DFT results

According to r²SCAN, orthorhombic Y2RuZn3 (Cmcm) has a density of 7.25 g/cm³, a cohesive energy of 3.57 eV/atom and a states at Fermi level of 0.618 per eV per atom.
At the r²SCAN level, triclinic Pb2HgWO6 (P-1) shows a formation energy of -1.59 eV/atom.
According to r²SCAN, tetragonal CaTiBi (P4/nmm) has a largest atomic moment of 1.27 μB, a magnetisation of 0.00 T, a size of the spin polarisation at Fermi level of 0.0 % and a lead of parallel spins over the best other order of -65 meV per magnetic atom.
According to PBE, rhombohedral Zr3B4S (R-3m) has a formation energy of -1.10 eV/atom.
At the r2SCAN+rVV10 level, KMn2VS4 (P2) shows a formation energy of -1.12 eV/atom.
At the r2SCAN+rVV10 level, trigonal CdIBr (P3m1) shows a volume of 32.3 Å³/atom.
At the r²SCAN level, Sr4As2O (I4/mmm) shows a density of 4.46 g/cm³, an energy above competing phases of -41 meV/atom and a cohesive energy of 4.10 eV/atom.
According to r²SCAN, cubic Sc6ZnSiO2 (Fm-3m) has a calculated band gap of 0.00 eV.